Computed values

r²SCAN+rVV10 run on GaAl₂S₄ (P6₃/mmc, hexagonal), spin-unpolarized finished: mass per unit volume = 2.93 g/cm³, cohesive energy Ec = 4.35 eV/atom
r²SCAN+rVV10 run on BeGaAsTe (R3m, rhombohedral) finished: mass per unit volume = 5.19 g/cm³, E_hull (compound itself excluded from the hull) = 14 meV per atom, cohesive energy Ec = 3.56 eV/atom
r²SCAN run on PaV₃₁C₃₁H (C2/m, monoclinic) finished: mass per unit volume = 6.17 g/cm³, E_hull (compound itself excluded from the hull) = 105 meV per atom, cohesive energy Ec = 6.59 eV/atom, total DOS at the Fermi energy = 0.49 per eV per atom
r²SCAN+rVV10 run on SnGe₂As₃ (C2/m, monoclinic) finished: mass per unit volume = 5.35 g/cm³, E_hull (compound itself excluded from the hull) = 12 meV per atom, cohesive energy Ec = 3.52 eV/atom